Q: What does r²SCAN give for an In atom (bonded to 6 O; 2.78 Å from the defect) at an O vacancy holding one H (charge -1; as H on metal; the missing O was bonded to 3 In and 1 Ga; nearest metals Ga at 1.6 Å, In at 2.2 Å, In at 2.4 Å, In at 2.5 Å and Ga at 3.4 Å) in a-In–Ga–Zn–O with cation ratio In:Ga:Zn = 2:1:2 (remark: not checked against measurements; a learned potential made the glass; it may ionize in a larger cell; metals trap two of the electrons, and in HSE06 such forms are almost never as stable as charge +1; includes a lasting rearrangement of the glass; without the cell's charged background, about 0.2 eV higher per unit of positive charge; with the core hole its sign may differ)?
A: The initial-state In 1s binding-energy shift (relative to its element's mean in the defect-free film) is 0.09 eV and the initial-state In 1s binding-energy shift (relative to the same atom without the defect) is 0.01 eV.

Task: estimate the CCSD(T)//ωB97X-D3(BJ) result for the gas-phase ion-pair formation e⁻ + AlMe2(SH) → AlMe(SH)⁺ + CH3⁻ + e⁻ (remark: not checked against measurements).
Answer: thermochemical threshold energy at 0 K 10.17 eV

Task: estimate the rev-vdW-DF2 result for the AlH dissociation step on Al-terminated RuAl(100) (AlH(a) → Al(a) + H(a)).
Answer: Al-H distance in the transition state (breaking bond) 3.46 Å, magnitude of the transition state's imaginary frequency (rigid slab) 52 cm-1, net Bader charge on the adsorbate in the transition state -0.83 e and zero-point correction to the forward barrier -0.02 eV

Q: What does PBE0-D3(BJ) give for the gas-phase reaction SiH3(SiCl3) → SiH3 + SiCl3?
A: The bond dissociation enthalpy at 298 K is 312.6 kJ/mol and the reaction entropy at 298 K and 1 bar is 164 J/(mol K).

Task: estimate the r²SCAN result for a Zn atom (bonded to 4 O; 3.89 Å from the defect) at an O vacancy (charge +2; the missing O was bonded to 2 Ga and 1 Zn; nearest metals Ga at 1.9 Å, Ga at 2.0 Å, Zn at 2.2 Å, Zn at 3.1 Å and Ga at 3.2 Å) in amorphous Ga-Zn-O with Ga:Zn = 1:1 (remark: not checked against measurements; a learned potential made the glass; without the cell's charged background, about 0.2 eV higher per unit of positive charge; with the core hole its sign may differ).
Answer: initial-state Zn 1s binding-energy shift (relative to its element's mean in the defect-free film) 0.80 eV and initial-state Zn 1s binding-energy shift (relative to the same atom without the defect) 0.42 eV

Q: What does r2SCAN+rVV10 give for a tin substitutional on boron in h-boron nitride in P63/mmc, No. 194?
A: The distance from the Sn atom to its nearest neighbour, N (charge +1) is 1.91 Å, the displacement of the Sn atom from the lattice site (charge +1) is 1.23 Å, the distance from the Sn atom to its nearest neighbour, N (charge 0) is 1.98 Å, the displacement of the Sn atom from the lattice site (charge 0) is 1.02 Å, the distance from the Sn atom to its nearest neighbour, N (charge -1) is 2.06 Å and the displacement of the Sn atom from the lattice site (charge -1) is 0.83 Å.

Task: estimate the CCSD(T)//ωB97X-D3(BJ) result for gaseous ZnMe(CF3) (name: methyl(trifluoromethyl)zinc).
Answer: vertical ionization energy 10.55 eV

Task: estimate the transition-state theory on r2SCAN+rVV10 result for methylsilane adsorbed on dehydrated a-SiO2 (1.4 free OH nm⁻², strained and exposed Si) (A = 1.45 nm², P = 10 Pa) (remark: not checked against measurements; one patch of a glass that a learned potential made; the slab has a lower form).
Answer: log10 of the equilibrium fractional coverage by the intact molecule, ignoring reactions (250 °C) -7.7

Q: What does harmonic transition-state theory on rev-vdW-DF2 give for Al(CH3)3* dissociation to Al(CH3)2* and CH3* on the Al-terminated θ-CuAl2(001) surface at an acac precoverage of 2.2 nm⁻² (1.83 nm² cell, acac: acetylacetonate) (remark: this method missed its lab check on clean surfaces' barriers; the surface itself rearranges; the layer rearranges into a higher form than its reference, and a lower one may exist; the layer has a lower arrangement that the search missed; the barrier may be too low, as DFT didn't follow the whole path; getting through the layer probably has a higher barrier)?
A: The log10 of the backward rate constant in s⁻¹ (300 °C, per site at unit coverages) is -0.9.

Q: What does PBEsol on r2SCAN geometries give for interstitial cobalt (Co_i) diffusion in dititanium nitride in P42/mnm, No. 136 (remark: not checked against measurements)?
A: The migration barrier (along [001]) is 0.44 eV, the migration barrier (in all three dimensions) is 2.55 eV and the solution energy at the highest saddle (against bulk Co) is 3.11 eV.

Q: What does one-shot HSE06 on r2SCAN+rVV10 orbitals and geometries give for a free-standing θ-Al2O3(001) slab (C2/m) with 6 cation layers (hkl for a 11.8 × 2.9 × 5.6 Å cell, 2×1 in-plane cell, +3 HF per face per 34 Å²) (remark: this method missed its lab check; some molecules are loosely bound and turn easily; sensitive to the arrangement of H; the k-mesh can miss a band edge)?
A: The ionisation energy (from the bulk band edge, mean of both faces) is 9.35 eV.

Task: estimate the B3LYP-D4/C-PCM result for the fourth transition state in the aqueous cleavage of the Ge-O bond of GeCl(OH)2-OGeH3 (a cluster model of GeO2) by water (3 further explicit waters, in pure water, associative path; at this point: Ge-O breaks).
Answer: Ge-O distance (bond to the leaving group) 2.607 Å and magnitude of the imaginary frequency 81 cm-1

Q: What does G0W0@r2SCAN + r2SCAN relaxation energies give for a tungsten substitutional on indium in indium gallium zinc oxide in R3m, No. 160 (remark: spin-orbit coupling matters here, and is left out; less sure for a partly filled d or f shell; the host's gap may be too narrow; not converged with the cell's size; not checked against measurements)?
A: The transition level above valence band (+3/+2) is 2.26 eV.

Q: What does LAK on r2SCAN geometries give for a Zn atom (bonded to 4 O at 1.92 to 2.13 Å) in amorphous In-Zn oxide (In:Zn = 1:3) (defect-free, quenched sample 1) (remark: such values missed their lab check; a learned potential made the glass; the sign means little, as η is near 1)?
A: The quadrupole coupling C_Q of ⁶⁷Zn is 34.7 MHz.

Q: What does optB88-vdW//rev-vdW-DF2 give for I atom transfer from adsorbed SiI3 to the Si-terminated C54-TiSi2(111) surface, leaving SiI2* (remark: the same calculation in rev-vdW-DF2 missed its lab check)?
A: The activation barrier from the adsorbed reactant is 0.07 eV.

Q: What does optB88-vdW//rev-vdW-DF2 give for *SiBr3 → *SiBr2 + *Br on t-MoSi2(112) (tetragonal phase, Si-terminated) (remark: the same calculation in rev-vdW-DF2 missed its lab check; the saddle has no imaginary mode on a rigid slab; the saddle is mainly another motion than the bond's breaking)?
A: The activation barrier from the adsorbed reactant is 0.22 eV.

Task: estimate the DFT-LDA result for beryllium-doped Hf0.5Zr0.5O2, monoclinic P21/c polymorph, 3.12% cation-site substitution, 1.56% of O sites vacant as compensation (polar-phase (001) in-plane lattice, ε_∥ = -2%, this phase in its lowest-energy epitaxial orientation, single quasirandom Zr16Hf15BeO63 supercell) (remark: not checked against measurements).
Answer: shortest edge of the pseudocubic cell 4.895 Å, middle edge of the pseudocubic cell 5.087 Å and longest edge of the pseudocubic cell 5.296 Å

Q: What does r2SCAN+rVV10//rev-vdW-DF2 give for the reaction SiI3* → SiI2* + I* on Si-terminated IrSi(011) (axes b < a < c) (remark: the same calculation in rev-vdW-DF2 missed its lab check; the saddle has no imaginary mode on a rigid slab)?
A: The activation barrier from the adsorbed reactant is 0.01 eV.

Task: estimate the r²SCAN result for an isolated [001] wire in vacuum, 0.47 nm in diameter, of rhodium silicide in Pnma, No. 62 (8-atom Rh4Si4 repeat unit) (remark: not checked against measurements; partly reconstructed from the ideal cut).
Answer: excess energy over the bulk crystal (0 K) 1.560 eV/atom and excess energy per nominal surface area (0 K) 2.13 J/m²

Q: What does transition-state theory on rev-vdW-DF2//r2SCAN+rVV10 give for the reaction RuO4 → RuO3* + O* at a full inhibitor layer of hexafluoroacetylacetone (enol) (bound by Hhfac → C5HO2F6* + ½ H2; 2.5 per nm²) on Ru(0001) (clean surface) (A = 1.57 nm², P = 10 Pa) (remark: not checked against measurements; from a constrained structure, not a true saddle; its electronic state is in doubt; other bonds change too; the rate leaves out the wait in a deeper state, so may be far too fast; the top may be a constrained point on the way into the layer; with estimated vibrations)?
A: The log10 of the reverse rate constant in s⁻¹ (250 °C) is -26.0.

Task: estimate the LC-ωPBE-D3(BJ)/SMD//B3LYP-D4 with no outer waters result for the aqueous conversion of [Co(C6H4O2)(OH)(H2O)]⁻ (distorted tetrahedral, quartet, ligand bound by 2 phenolic O) to [Co(C6H4O2)(OH)(H2O)2]⁻ (trigonal bipyramidal, quartet, ligand bound by 2 phenolic O) (balanced by liquid water; ligand, in any protonation state: catecholate) (remark: not checked against measurements).
Answer: standard Gibbs energy change at 25 °C 29.0 kJ/mol

Task: estimate the ωB97M-V//r2SCAN+rVV10 result for HfCp(NMe2)3 adsorbed on hydroxylated monoclinic HfO2(-111), with 2.3 terminal OH and 2.3 bridging OH per nm² (coverage 0.76 per nm², intact) (remark: not checked against measurements).
Answer: adsorption energy (negative if bound) -1.54 eV

Task: estimate the r2SCAN+rVV10 on rescaled rev-vdW-DF2 geometries result for Nb substituting for one Si atom at a depth of 2.5 Å in Ni/Si-terminated NiSi(111) (axes chosen so that b < a < c) (remark: the same calculation in rev-vdW-DF2 missed its lab check on pure metals; a whole plane shifted sideways, so it may depend on the slab's size).
Answer: substitution energy (Nb taken from solid Nb, Si returned to solid Si) 1.19 eV and segregation energy (from the like site 4.9 Å deep, negative if this site is favored) -0.48 eV

Task: estimate the HSE06-D3(BJ)//r2SCAN+rVV10 with a CCSD(T) cluster correction result for the etch step (*N)2(*NH)SiH + HF(g) → (*N)2(*NH)SiF + H2(g) (HF replacing H) on β-Si3N4(0001) with 6.0 NH2 and 6.0 NH per nm² (1.50 nm² cell) (remark: not checked against measurements).
Answer: adsorption energy before reaction (negative if bound) -0.45 eV, reaction energy (from the separated reactants to the separated products) -1.52 eV, reaction energy (from the separated reactants to the adsorbed products, before desorption) -1.60 eV and desorption energy of the gaseous product 0.08 eV

Task: estimate the RPBE//rev-vdW-DF2 result for AlCl adlayer on the Al-terminated Al3Ti (110) facet (surface cell area 1.4 nm²) (remark: not checked against measurements; at best metastable in rev-vdW-DF2; lies above a mixture of thinner and denser layers in rev-vdW-DF2).
Answer: mean adsorption energy per adsorbate (negative if bound) (4.3 per nm²) -1.61 eV

Task: estimate the a collision-limit estimate on ωB97M(2)//PBE0-D3(BJ) result for the gas-phase reaction Sn(iPr)(NMe2)3 → Sn(iPr)(NMe2)2 + NMe2 (remark: not checked against measurements).
Answer: log10 of an upper bound on the high-pressure rate constant in s⁻¹ (200 °C) -7.7, log10 of an upper bound on the high-pressure rate constant in s⁻¹ (300 °C) -2.8 and log10 of an upper bound on the high-pressure rate constant in s⁻¹ (400 °C) 0.7

Task: estimate the HSE result for an Al atom (bonded to 5 O at 1.80 to 1.93 Å; 0.8 Å into the amorphous Al2O3 from the interface) in a stack of o-Hf0.5Zr0.5O2(100) on a-Al2O3 (remark: one small model of the interface; the alloy is an ordered stand-in).
Answer: intrinsic-atomic-orbital (IAO) charge of Al (ground state) 1.26 e

Q: What does RPBE on rescaled r2SCAN geometries give for an isolated 1.17 nm thick (100) slab of niobium phosphide in I41md, No. 109 (number of atomic layers: 7, T: 300 K, transport axis: [010]) (remark: not checked against measurements; functionals differ widely on its moments)?
A: The ballistic conductance per width (Fermi level shifted by -0.2 eV) is 5.49 G₀/nm, the ballistic conductance per width (Fermi level shifted by -0.1 eV) is 5.16 G₀/nm, the ballistic conductance per width (Fermi level shifted by +0.1 eV) is 4.00 G₀/nm and the ballistic conductance per width (Fermi level shifted by +0.2 eV) is 4.65 G₀/nm.

Task: estimate the r2SCAN-D4/SMD//B3LYP-D4 result for the Ge(OH)3-NHGe(OH)3 + HF2⁻ reaction in water (Ge–N cleavage, cluster model of an oxidized Ge nitride surface) (extra explicit waters: 3, etchant: 1 M, mechanism: associative) (remark: this method missed its lab check; in ωB97M-V/SMD it lies below a neighboring minimum, so is no barrier from that side).
Answer: Gibbs energy of the first transition state relative to the separated reactants (Ge-F forms, 25 °C) 10.6 kJ/mol

Q: What does harmonic transition-state theory on r2SCAN+rVV10//rev-vdW-DF2 give for the reaction Co(CO)* → Co* + CO* on Co/Si-terminated CoSi(100) precovered with 13.7 Si per nm² (surface cell area 1.17 nm²) (remark: the same calculation in rev-vdW-DF2 missed its lab check on clean surfaces' barriers; the barrier may be too high, as the path starts above the reactants' lowest state; the saddle has no imaginary mode on a rigid slab; the slab's lower magnetic state isn't used)?
A: The log10 of the forward rate constant in s⁻¹ (200 °C) is -6.2, the log10 of the forward rate constant in s⁻¹ (300 °C) is -3.0 and the log10 of the forward rate constant in s⁻¹ (400 °C) is -0.7.

Q: What does r2SCAN+rVV10 give for polar orthorhombic (Pca21) ZrO2 with Al on 6.25% of the cation sites, Si on 3.12% of the cation sites and compensating vacancies on 1.56% of the O sites (stress-free, one quasi-random Zr29Al2SiO63 cell) (remark: not checked against measurements; the polar phase is strongly distorted)?
A: The mean optical permittivity is 4.89.

Q: What does CCSD(T)//ωB97X-D3(BJ) give for gaseous AlMe(OMe)2 (name: dimethoxo(methyl)aluminium) (remark: not checked against measurements)?
A: The vertical ionization energy is 10.39 eV and the adiabatic ionization energy is 9.68 eV.